BaO3Sn2 in C2/c, No. 15 by DFT-HSE06 => calculated largest energy gap near the Fermi level 1.729 eV, calculated energy of the lowest unoccupied state relative to the highest occupied state 1.729 eV
FeNiTe in P-3m1, No. 164, 2D sheet, 1-layer by rVV10 => avg. NN distance rNN 2.508 angstrom, separation of the outermost nuclei along the surface normal 4.624 angstrom, cell length a 4.052 angstrom
Cu3Sn in P6_3/mmc, No. 194, Au_Sn, sublattice concentration 1/6 by DFT-r2SCAN (remark: doubtful) => ΔE_sub -0.16 eV
ordered Hf1.5Zr1.5Co2Si3 in Amm2, No. 38 by HSE12 => near-Fermi-level density of states (DOS, window half-width ≈ 0.4 eV) 0.425 states/eV per atom